According to HSE06 ΔSCF on r2SCAN geometries, a complex of a magnesium-on-silicon substitution and a missing oxygen atom in alpha-quartz SiO₂ [P3₂21, trigonal] (charge 0, atom: Mg with 3 O at 1.82 to 1.84 Å, part of the defect) (remark: such values missed their lab check, which had only other elements; an unsure alignment; the frozen core may make Mg's shifts 10 to 20% too large) has a Mg 2p BE shift referenced to the magnesium-on-silicon defect with charge -2 of 2.95 eV. According to r2SCAN ΔSCF, a complex of a magnesium-on-silicon substitution and a missing nitrogen atom in beta-Si₃N₄ [P6₃/m, hexagonal] (charge +1, on the N site with 3 Si at 1.73 Å, atom: Mg with 3 N at 1.90 to 1.91 Å, part of the defect) (remark: such values missed their lab check, which had only other elements; the frozen core may make Mg's shifts 10 to 20% too large) has a Mg 2p BE shift referenced to the magnesium-on-silicon defect with charge -2 of 2.74 eV, an initial-state Mg 2p binding-energy shift with respect to the Mg_Si defect with charge -2 of 2.64 eV and a core-hole screening contribution to the Mg 2p binding-energy shift with respect to substitutional Mg_Si with charge -2 of 0.10 eV. According to PBEsol ΔSCF on r2SCAN geometries, a complex of a fluorine-on-oxygen substitution and a missing magnesium atom in B1 MgO (charge -1, atom: Mg with 5 O at 2.02 to 2.14 Å and 1 F at 2.18 Å, 2.2 Å from the defect) (remark: such values missed their lab check, which had only other elements; the frozen core may make Mg's shifts 10 to 20% too large) has a Mg 2p core-electron binding energy shift (ΔCEBE) relative to the pristine lattice of 0.00 eV. According to r2SCAN ΔSCF, a complex of a lithium-on-zinc substitution and a magnesium-on-zinc substitution in wurtzite ZnO (charge -1, atom: Mg with 4 O at 1.92 to 1.98 Å, part of the defect) (remark: such values missed their lab check, which had only other elements; the frozen core may make Mg's shifts 10 to 20% too large) has a Mg 2p BE shift referenced to the magnesium-on-zinc defect with charge 0 of -0.52 eV, an initial-state Mg 2p binding-energy shift with respect to the Mg_Zn defect with charge 0 of -0.53 eV and a core-hole screening contribution to the Mg 2p binding-energy shift with respect to substitutional Mg_Zn with charge 0 of 0.01 eV.